Calculated properties

Calculations on a tetragonal PbZr0.5Ti0.5O3(001) thin film (space group P4mm) with chromium (001) top and bottom electrodes shorted together (16 cation planes thick, ending in (Zr,Ti)O2 below and PbO above, ordered alloy, bcc Cr strained to fit the film, abrupt single-domain model, at the top electrode) with r²SCAN+rVV10 (remark: this method missed its lab check; sensitive to spin; carriers spilled into the film in r2SCAN+rVV10, so barriers and fields reflect a pinned band edge, not the interface; includes any change in the interface's bonding) yield an effective screening length of -0.011 Å.